Relaxed structures from a DFT study of SiH2I adsorbed on Si-terminated tetragonal WSi2(112) precovered with 9.6 CO per nm²

They can include metastable forms and reference structures, such as a clean host or a free molecule. Learned potentials proposed many of the starting structures, and made any amorphous part.

A slab (C12H2IO12Si61W24), relaxed in rev-vdW-DF2 with the first 48 atoms held:
112
Lattice="12.8777 0 0 -3.2607 9.6582 0 0 0 25" pbc="T T F"
Si 3.079 3.092 6
Si 9.518 3.092 6
Si -0.154 6.311 6
Si 6.285 6.311 6
Si 3.051 9.531 6
Si 9.49 9.531 6
Si 5.51 2.3 6.67
Si 11.949 2.3 6.67
Si 2.276 5.519 6.67
Si 8.715 5.519 6.67
Si -0.957 8.739 6.67
Si 5.482 8.739 6.67
W 1.479 1.485 7.322
W 7.918 1.485 7.322
W 4.685 4.705 7.322
W 11.124 4.705 7.322
W 1.451 7.924 7.322
W 7.89 7.924 7.322
Si 3.887 0.671 7.973
Si 10.326 0.671 7.973
Si 0.654 3.89 7.973
Si 7.093 3.89 7.973
Si 3.86 7.109 7.973
Si 10.299 7.109 7.973
Si 3.085 3.098 8.643
Si 9.524 3.098 8.643
Si -0.148 6.317 8.643
Si 6.29 6.317 8.643
Si 3.057 9.537 8.643
Si 9.496 9.537 8.643
W 5.493 2.283 9.294
W 11.932 2.283 9.294
W 2.26 5.503 9.294
W 8.699 5.503 9.294
W -0.973 8.722 9.294
W 5.465 8.722 9.294
Si 1.462 1.468 9.946
Si 7.901 1.468 9.946
Si 4.668 4.688 9.946
Si 11.107 4.688 9.946
Si 1.435 7.907 9.946
Si 7.874 7.907 9.946
Si 3.893 0.676 10.616
Si 10.332 0.676 10.616
Si 0.66 3.896 10.616
Si 7.099 3.896 10.616
Si 3.866 7.115 10.616
Si 10.304 7.115 10.616
W 9.5 9.53 11.232
W 3.071 3.087 11.317
W 9.497 3.088 11.31
W -0.179 6.291 11.339
W 6.34 6.301 11.309
W 3.01 9.55 11.345
Si 8.768 5.462 11.831
Si 11.931 2.287 11.93
Si -0.984 8.69 11.913
Si 5.475 2.269 11.989
Si 2.227 5.515 11.964
Si 5.462 8.667 12.1
Si 4.698 4.751 12.404
Si 7.878 8.123 12.538
Si 1.393 1.495 12.584
Si 7.916 1.475 12.666
Si 11.097 4.716 12.723
Si 1.446 7.895 12.706
W 10.386 0.769 13.231
W 3.812 7.057 13.202
W 3.874 0.675 13.328
W 0.662 3.915 13.332
W 10.256 7.103 13.306
W 7.046 3.857 13.414
Si 2.97 2.987 13.831
Si 9.509 3.156 13.875
Si 7.761 6.21 13.916
Si -0.225 6.337 13.928
Si 3.212 9.355 13.93
Si -1.725 9.312 14.294
Si 12.087 2.141 14.559
Si 5.17 5.201 14.635
Si 5.36 2.299 14.809
Si 2.467 5.508 14.789
Si 8.758 9.121 14.79
C 9.621 0.655 15.077
C 3.808 4.059 15.192
C 10.184 6.408 15.189
C 0.839 9.579 15.156
C 0.841 3.659 15.326
C 7.043 7.296 15.27
C 7.512 3.796 15.374
Si 5.2 7.374 15.413
C 6.465 0.947 15.564
C 10.797 3.204 15.559
C 0.936 6.315 15.69
O 7.914 8.079 15.915
C 12.424 0.906 16.084
O 4.441 3.075 16.052
O 9.324 0.651 16.202
C -1.582 8.864 16.164
O 10.13 6.07 16.298
O 0.964 9.193 16.255
O 0.981 3.503 16.479
O 7.719 3.81 16.517
O 6.801 0.653 16.672
O 10.549 3.45 16.682
O 0.502 6.467 16.781
O -0.277 1.055 17.251
O -1.706 8.675 17.284
Si 4.408 7.569 17.631
H 2.941 7.808 17.612
H 5.162 8.613 18.371
I 4.776 5.382 18.703

A slab (C12H2IO12Si61W24), relaxed in rev-vdW-DF2 with the first 48 atoms held:
112
Lattice="12.8777 0 0 -3.2607 9.6582 0 0 0 25" pbc="T T F"
Si 3.079 3.092 6
Si 9.518 3.092 6
Si -0.154 6.311 6
Si 6.285 6.311 6
Si 3.051 9.531 6
Si 9.49 9.531 6
Si 5.51 2.3 6.67
Si 11.949 2.3 6.67
Si 2.276 5.519 6.67
Si 8.715 5.519 6.67
Si -0.957 8.739 6.67
Si 5.482 8.739 6.67
W 1.479 1.485 7.322
W 7.918 1.485 7.322
W 4.685 4.705 7.322
W 11.124 4.705 7.322
W 1.451 7.924 7.322
W 7.89 7.924 7.322
Si 3.887 0.671 7.973
Si 10.326 0.671 7.973
Si 0.654 3.89 7.973
Si 7.093 3.89 7.973
Si 3.86 7.109 7.973
Si 10.299 7.109 7.973
Si 3.085 3.098 8.643
Si 9.524 3.098 8.643
Si -0.148 6.317 8.643
Si 6.29 6.317 8.643
Si 3.057 9.537 8.643
Si 9.496 9.537 8.643
W 5.493 2.283 9.294
W 11.932 2.283 9.294
W 2.26 5.503 9.294
W 8.699 5.503 9.294
W -0.973 8.722 9.294
W 5.465 8.722 9.294
Si 1.462 1.468 9.946
Si 7.901 1.468 9.946
Si 4.668 4.688 9.946
Si 11.107 4.688 9.946
Si 1.435 7.907 9.946
Si 7.874 7.907 9.946
Si 3.893 0.676 10.616
Si 10.332 0.676 10.616
Si 0.66 3.896 10.616
Si 7.099 3.896 10.616
Si 3.866 7.115 10.616
Si 10.304 7.115 10.616
W 9.5 9.53 11.232
W 3.071 3.087 11.318
W 9.497 3.088 11.309
W -0.179 6.291 11.338
W 6.34 6.302 11.309
W 3.01 9.55 11.345
Si 8.768 5.462 11.831
Si 11.931 2.287 11.93
Si -0.985 8.69 11.913
Si 5.475 2.27 11.989
Si 2.227 5.515 11.964
Si 5.463 8.667 12.1
Si 4.698 4.752 12.405
Si 7.879 8.123 12.539
Si 1.393 1.495 12.583
Si 7.915 1.475 12.666
Si 11.098 4.717 12.723
Si 1.446 7.894 12.705
W 10.386 0.77 13.23
W 3.812 7.058 13.202
W 3.874 0.675 13.327
W 0.662 3.915 13.332
W 10.256 7.104 13.306
W 7.046 3.857 13.415
Si 2.971 2.987 13.832
Si 9.509 3.157 13.874
Si 7.764 6.209 13.918
Si -0.226 6.337 13.928
Si 3.215 9.357 13.929
Si -1.728 9.316 14.294
Si 12.085 2.143 14.559
Si 5.171 5.202 14.636
Si 5.359 2.298 14.811
Si 2.466 5.509 14.789
Si 8.755 9.126 14.792
C 9.618 0.66 15.076
C 0.843 9.563 15.148
C 3.808 4.061 15.193
C 10.187 6.418 15.193
C 0.846 3.653 15.325
C 7.043 7.298 15.268
C 7.512 3.792 15.374
Si 5.199 7.376 15.411
C 6.462 0.944 15.566
C 10.797 3.212 15.556
C 0.932 6.308 15.691
O 7.912 8.081 15.915
C 12.414 0.91 16.088
O 4.44 3.076 16.053
O 9.318 0.659 16.201
C -1.583 8.88 16.166
O 0.972 9.167 16.243
O 10.134 6.085 16.305
O 0.988 3.495 16.477
O 7.721 3.803 16.517
O 6.792 0.644 16.674
O 10.552 3.465 16.679
O 0.494 6.449 16.782
O -0.294 1.059 17.256
O -1.702 8.698 17.288
Si 4.427 7.567 17.637
H 2.954 7.774 17.631
H 5.166 8.63 18.365
I 4.86 5.394 18.715

A slab (C12H2IO12Si61W24), relaxed in rev-vdW-DF2 with the first 48 atoms held:
112
Lattice="12.8777 0 0 -3.2607 9.6582 0 0 0 25" pbc="T T F"
Si 3.079 3.092 6
Si 9.518 3.092 6
Si -0.154 6.311 6
Si 6.285 6.311 6
Si 3.051 9.531 6
Si 9.49 9.531 6
Si 5.51 2.3 6.67
Si 11.949 2.3 6.67
Si 2.276 5.519 6.67
Si 8.715 5.519 6.67
Si -0.957 8.739 6.67
Si 5.482 8.739 6.67
W 1.479 1.485 7.322
W 7.918 1.485 7.322
W 4.685 4.705 7.322
W 11.124 4.705 7.322
W 1.451 7.924 7.322
W 7.89 7.924 7.322
Si 3.887 0.671 7.973
Si 10.326 0.671 7.973
Si 0.654 3.89 7.973
Si 7.093 3.89 7.973
Si 3.86 7.109 7.973
Si 10.299 7.109 7.973
Si 3.085 3.098 8.643
Si 9.524 3.098 8.643
Si -0.148 6.317 8.643
Si 6.29 6.317 8.643
Si 3.057 9.537 8.643
Si 9.496 9.537 8.643
W 5.493 2.283 9.294
W 11.932 2.283 9.294
W 2.26 5.503 9.294
W 8.699 5.503 9.294
W -0.973 8.722 9.294
W 5.465 8.722 9.294
Si 1.462 1.468 9.946
Si 7.901 1.468 9.946
Si 4.668 4.688 9.946
Si 11.107 4.688 9.946
Si 1.435 7.907 9.946
Si 7.874 7.907 9.946
Si 3.893 0.676 10.616
Si 10.332 0.676 10.616
Si 0.66 3.896 10.616
Si 7.099 3.896 10.616
Si 3.866 7.115 10.616
Si 10.304 7.115 10.616
W 3.071 3.088 11.328
W 9.492 3.097 11.31
W -0.17 6.286 11.346
W 6.325 6.303 11.3
W 9.489 9.516 11.268
W 3.011 9.553 11.335
Si 11.923 2.324 11.931
Si 8.777 5.464 11.856
Si -0.953 8.698 11.911
Si 5.489 2.285 11.976
Si 2.23 5.499 11.982
Si 5.41 8.7 12.087
Si 4.696 4.76 12.421
Si 7.757 8.089 12.481
Si 1.411 1.433 12.668
Si 7.894 1.494 12.677
Si 11.102 4.707 12.745
Si 1.462 7.887 12.701
W 10.365 0.793 13.198
W 3.812 7.064 13.212
W 3.92 0.684 13.323
W 10.331 7.142 13.299
W 0.662 3.867 13.364
W 7.07 3.89 13.405
Si 2.999 2.993 13.832
Si 9.276 9.408 13.801
Si 9.512 3.135 13.896
Si -0.199 6.306 13.935
Si 7.81 6.28 13.934
Si 3.209 9.373 13.928
Si -1.412 9.311 14.505
Si 12.097 2.102 14.689
Si 5.208 5.239 14.655
Si 5.399 2.306 14.805
Si 2.498 5.512 14.821
C 9.722 0.594 15.095
C 3.847 4.074 15.18
C 0.866 9.562 15.161
C 10.284 6.643 15.266
C 0.876 3.697 15.354
C 7.518 3.836 15.371
Si 5.116 7.386 15.455
C 7.035 7.363 15.482
C 6.518 0.964 15.561
C 10.774 3.245 15.571
C 0.946 6.319 15.698
O 4.477 3.089 16.04
O 9.454 0.556 16.222
C 1.33 0.269 16.328
C -0.09 1.103 16.305
O 7.808 7.849 16.271
O 1.009 9.166 16.253
O 10.295 6.389 16.394
O 1.021 3.562 16.512
O 7.721 3.855 16.515
O 6.904 0.692 16.657
O 10.566 3.63 16.665
O 0.514 6.503 16.783
O 12.088 1.008 17.272
O 1.849 0.078 17.383
Si 4.305 7.549 17.676
H 2.877 7.956 17.656
H 5.171 8.491 18.432
I 4.407 5.316 18.705

A slab (C12H2IO12Si61W24), relaxed in rev-vdW-DF2 with the first 48 atoms held:
112
Lattice="12.8777 0 0 -3.2607 9.6582 0 0 0 25" pbc="T T F"
Si 3.079 3.092 6
Si 9.518 3.092 6
Si -0.154 6.311 6
Si 6.285 6.311 6
Si 3.051 9.531 6
Si 9.49 9.531 6
Si 5.51 2.3 6.67
Si 11.949 2.3 6.67
Si 2.276 5.519 6.67
Si 8.715 5.519 6.67
Si -0.957 8.739 6.67
Si 5.482 8.739 6.67
W 1.479 1.485 7.322
W 7.918 1.485 7.322
W 4.685 4.705 7.322
W 11.124 4.705 7.322
W 1.451 7.924 7.322
W 7.89 7.924 7.322
Si 3.887 0.671 7.973
Si 10.326 0.671 7.973
Si 0.654 3.89 7.973
Si 7.093 3.89 7.973
Si 3.86 7.109 7.973
Si 10.299 7.109 7.973
Si 3.085 3.098 8.643
Si 9.524 3.098 8.643
Si -0.148 6.317 8.643
Si 6.29 6.317 8.643
Si 3.057 9.537 8.643
Si 9.496 9.537 8.643
W 5.493 2.283 9.294
W 11.932 2.283 9.294
W 2.26 5.503 9.294
W 8.699 5.503 9.294
W -0.973 8.722 9.294
W 5.465 8.722 9.294
Si 1.462 1.468 9.946
Si 7.901 1.468 9.946
Si 4.668 4.688 9.946
Si 11.107 4.688 9.946
Si 1.435 7.907 9.946
Si 7.874 7.907 9.946
Si 3.893 0.676 10.616
Si 10.332 0.676 10.616
Si 0.66 3.896 10.616
Si 7.099 3.896 10.616
Si 3.866 7.115 10.616
Si 10.304 7.115 10.616
W 3.071 3.088 11.329
W 9.492 3.096 11.31
W -0.17 6.286 11.346
W 6.326 6.303 11.3
W 9.49 9.516 11.268
W 3.011 9.553 11.335
Si 11.923 2.324 11.931
Si 8.778 5.464 11.856
Si -0.953 8.698 11.912
Si 5.488 2.285 11.976
Si 2.23 5.5 11.982
Si 5.41 8.7 12.087
Si 4.696 4.76 12.422
Si 7.757 8.091 12.48
Si 1.411 1.434 12.669
Si 7.894 1.494 12.678
Si 11.102 4.707 12.744
Si 1.461 7.888 12.701
W 10.366 0.793 13.198
W 3.811 7.065 13.211
W 3.92 0.685 13.326
W 10.33 7.142 13.298
W 0.662 3.869 13.364
W 7.069 3.891 13.405
Si 2.998 2.994 13.833
Si 9.276 9.409 13.801
Si 9.511 3.135 13.895
Si -0.2 6.307 13.934
Si 7.808 6.281 13.931
Si 3.207 9.373 13.929
Si -1.413 9.312 14.508
Si 12.098 2.103 14.689
Si 5.207 5.241 14.656
Si 5.401 2.308 14.805
Si 2.499 5.513 14.819
C 9.723 0.595 15.095
C 3.847 4.075 15.181
C 0.865 9.574 15.168
C 10.279 6.64 15.264
C 0.875 3.7 15.354
C 7.519 3.841 15.371
Si 5.116 7.389 15.452
C 7.035 7.364 15.478
C 6.521 0.967 15.562
C 10.774 3.246 15.569
C 0.95 6.325 15.695
O 4.478 3.09 16.04
O 9.457 0.558 16.222
C 1.324 0.264 16.333
C -0.092 1.109 16.309
O 7.807 7.85 16.268
O 1.009 9.185 16.263
O 10.286 6.383 16.391
O 1.021 3.567 16.512
O 7.724 3.864 16.514
O 6.909 0.694 16.657
O 10.565 3.631 16.663
O 0.521 6.516 16.78
O 12.088 1.024 17.277
O 1.832 0.053 17.39
Si 4.319 7.551 17.679
H 2.887 7.942 17.671
H 5.182 8.505 18.424
I 4.46 5.324 18.713

A slab (C12O12Si60W24), relaxed in rev-vdW-DF2 with the first 48 atoms held:
108
Lattice="12.8777 0 0 -3.2607 9.6582 0 0 0 25" pbc="T T F"
Si 3.079 3.092 6
Si 9.518 3.092 6
Si -0.154 6.311 6
Si 6.285 6.311 6
Si 3.051 9.531 6
Si 9.49 9.531 6
Si 5.51 2.3 6.67
Si 11.949 2.3 6.67
Si 2.276 5.519 6.67
Si 8.715 5.519 6.67
Si -0.957 8.739 6.67
Si 5.482 8.739 6.67
W 1.479 1.485 7.322
W 7.918 1.485 7.322
W 4.685 4.705 7.322
W 11.124 4.705 7.322
W 1.451 7.924 7.322
W 7.89 7.924 7.322
Si 3.887 0.671 7.973
Si 10.326 0.671 7.973
Si 0.654 3.89 7.973
Si 7.093 3.89 7.973
Si 3.86 7.109 7.973
Si 10.299 7.109 7.973
Si 3.085 3.098 8.643
Si 9.524 3.098 8.643
Si -0.148 6.317 8.643
Si 6.29 6.317 8.643
Si 3.057 9.537 8.643
Si 9.496 9.537 8.643
W 5.493 2.283 9.294
W 11.932 2.283 9.294
W 2.26 5.503 9.294
W 8.699 5.503 9.294
W -0.973 8.722 9.294
W 5.465 8.722 9.294
Si 1.462 1.468 9.946
Si 7.901 1.468 9.946
Si 4.668 4.688 9.946
Si 11.107 4.688 9.946
Si 1.435 7.907 9.946
Si 7.874 7.907 9.946
Si 3.893 0.676 10.616
Si 10.332 0.676 10.616
Si 0.66 3.896 10.616
Si 7.099 3.896 10.616
Si 3.866 7.115 10.616
Si 10.304 7.115 10.616
W 9.505 9.534 11.225
W 3.07 3.09 11.31
W 9.496 3.088 11.312
W -0.182 6.291 11.34
W 6.347 6.306 11.325
W 3.005 9.55 11.335
Si 11.928 2.287 11.939
Si 8.773 5.462 11.851
Si -0.98 8.691 11.921
Si 5.475 2.266 11.984
Si 2.225 5.522 11.968
Si 5.455 8.668 12.11
Si 4.697 4.742 12.411
Si 7.895 8.138 12.504
Si 1.4 1.498 12.579
Si 7.906 1.472 12.673
Si 11.096 4.726 12.722
Si 1.458 7.896 12.712
W 10.381 0.762 13.226
W 3.815 7.046 13.194
W 3.876 0.681 13.323
W 0.658 3.911 13.331
W 10.245 7.124 13.298
W 7.035 3.862 13.396
Si 2.975 2.994 13.825
Si 9.506 3.151 13.873
Si 7.606 6.241 13.851
Si -0.231 6.338 13.932
Si 3.268 9.356 13.942
Si -1.727 9.33 14.301
Si 12.092 2.107 14.566
Si 5.15 5.275 14.653
Si 5.357 2.312 14.807
Si 2.465 5.512 14.792
Si 8.728 9.067 14.773
C 9.605 0.656 15.073
C 0.876 9.514 15.116
C 3.815 4.078 15.181
C 10.139 6.411 15.176
C 0.854 3.62 15.318
C 6.901 7.301 15.29
C 7.511 3.831 15.357
C 6.457 0.979 15.615
C 10.815 3.202 15.557
C 0.923 6.282 15.704
Si 5.093 7.316 15.768
O 7.827 8.041 15.887
O 4.449 3.107 16.049
C 12.398 0.857 16.078
O 9.301 0.657 16.194
C -1.561 8.868 16.166
O 1.018 9.084 16.197
O 10.056 6.067 16.28
O 1.007 3.446 16.466
O 7.721 3.86 16.499
O 6.772 0.687 16.718
O 10.575 3.467 16.677
O 0.48 6.391 16.796
O -0.315 0.986 17.249
O -1.671 8.673 17.285
